compound, space group, functional, result
lithium yttrium germanide (Li₄YGe₂), "P4₂/mnm, no. 136", "r²SCAN, harmonic", highest phonon at Γ without the LO shift by r2SCAN 456 cm⁻¹; lowest optical phonon at Γ (negative if imaginary) by r2SCAN 70 cm⁻¹; top of the phonon spectrum by r2SCAN 468 cm⁻¹; lowest phonon among the waves that double the cell (negative if imaginary) by r2SCAN 18 cm⁻¹
magnesium titanium oxide (MgTi₅O₁₁), "Pnma, no. 62", "r²SCAN, harmonic", "highest phonon at Γ without the LO shift by r2SCAN 933 cm⁻¹; most imaginary phonon (negative, or 0 if there is none) by r2SCAN -86 cm⁻¹; lowest optical phonon at Γ (negative if imaginary) by r2SCAN -74 cm⁻¹; top of the phonon spectrum by r2SCAN 937 cm⁻¹; lowest frequency by r2SCAN among the waves that double the primitive cell (negative if imaginary) -85.8 cm⁻¹"